AuSTl (space group Pmma, orthorhombic), temperature: 300 / Boltzmann equation in PET-MAD, on a structure that the potential relaxed and DFT didn't / directionally averaged lattice contribution to the thermal conductivity at 300 K (MLFF + BTE) 0.55 W/m-K / MLIP-BTE lattice thermal conductivity κL in the best-conducting direction at 300 K 0.80 W/m-K / lowest directional lattice thermal conductivity at 300 K from the Boltzmann transport equation with a machine-learning interatomic potential 0.38 W/m-K / lattice thermal conductivity anisotropy ratio κ_max/κ_min at 300 K (BTE, machine-learned potential) 2.12 / mean phonon thermal conductivity κph at 300 K for isotopically pure material (Boltzmann transport, machine-learned force field) 0.55 W/m-K / average phonon broadening relative to mode frequency at 300 K from the BTE with a machine-learning force field 7.97 %